Task: estimate the PET-OMat-S (machine-learned potential) result for Ca3CoC4 [C2/m] (remark: doubtful: it relaxed to a cell whose proportions differ from the given one's by over 8%).
Answer: ΔHf -0.14 eV per atom

Task: estimate the r2SCAN result for CdLuAlSe3Te [P1].
Answer: ΔHf -1.09 eV per atom

Q: What does r2SCAN+SOC give for orthorhombic Cd4S2SeTe [Amm2, #38]?
A: The ΔHf is -0.71 eV per atom.

Task: estimate the BEEF-vdW result for MgZn7Si4 [P-43m].
Answer: ΔHf 0.10 eV per atom

Task: estimate the r2SCAN result for orthorhombic LaMgNO [Pmc2_1, #26].
Answer: ΔHf -2.11 eV per atom

When AlCu (C2/m) is measured, the formation enthalpy is -9.8 kcal/mol (298 K).
Q: What does HSE06 give for tetragonal AlCu [I4_1/amd, #141] (remark: doubtful: it includes the strain energy of another functional's geometry)?
A: The ΔHf is -0.12 eV per atom.

As measured, InTe (I4/mcm) has a formation enthalpy of -17.2 kcal/mol (298 K).
Task: estimate the r2SCAN result for tetragonal InTe [I4/mcm].
Answer: ΔHf -0.39 eV per atom

Task: estimate the PET-MAD-S 1.6 (machine-learned potential) result for tetragonal As4Ca2GeSn [I-4, #82].
Answer: ΔHf -0.60 eV per atom

Q: What does MACE-MPA-0 (machine-learned potential) give for rhombohedral Al2As5B2Sb [R3m, #160]?
A: The ΔHf is 0.09 eV per atom.

Q: What does HSE06 give for hexagonal PtTi3 [P6_3/mmc, #194]?
A: The ΔHf is -0.54 eV per atom.

Q: What does r2SCAN+rVV10 give for triclinic ClF3Pt2Te2 [P1, #1]?
A: The ΔHf is -1.13 eV per atom.

Q: What does LDA give for rhombohedral CaCdSe7Zn5 [R3m, #160] (remark: doubtful: it includes the strain energy of another functional's geometry)?
A: The ΔHf is -0.75 eV per atom.

Task: estimate the optB88-vdW result for orthorhombic BaSn2 [Pnma, #62] (remark: doubtful: it includes the strain energy of another functional's geometry).
Answer: ΔHf -0.53 eV per atom

Q: What does LDA+SOC give for K2SrSnS4 [I-42m] (remark: doubtful: it includes the strain energy of another functional's geometry)?
A: The ΔHf is -1.30 eV per atom.

Q: What does LDA give for orthorhombic Mg3Se4Zn [Cmmm, #65] (remark: doubtful: it includes the strain energy of another functional's geometry)?
A: The ΔHf is -1.04 eV per atom.

Q: What does HSE06 give for tetragonal GaIn2Zr [I4/mmm, #139]?
A: The ΔHf is -0.41 eV per atom.

Task: estimate the PET-MAD-S 1.6 (machine-learned potential) result for trigonal BiCl6Li [P312, #149].
Answer: ΔHf -0.98 eV per atom

Task: estimate the PET-OMat-S (machine-learned potential) result for rhombohedral BrCa2N [R3m, #160].
Answer: ΔHf -1.47 eV per atom

Q: What does LDA give for MgCd3SeTe2S [Pm]?
A: The ΔHf is -0.60 eV per atom.

Task: estimate the HSE06 result for Nb2W3C2N3 [P-6m2].
Answer: ΔHf -0.49 eV per atom

Q: What does HSE06 give for rhombohedral CLu5 [R-3m, #166]?
A: The ΔHf is -0.19 eV per atom.

Q: What does PBEsol give for InMnGaF6 [P312]?
A: The ΔHf is -2.28 eV per atom.

Q: What does PBEsol give for cubic Nb3Zn [Pm-3m, #221]?
A: The ΔHf is 0.03 eV per atom.

Task: estimate the rVV10 result for TiHfPtSe6 [P312].
Answer: ΔHf -0.84 eV per atom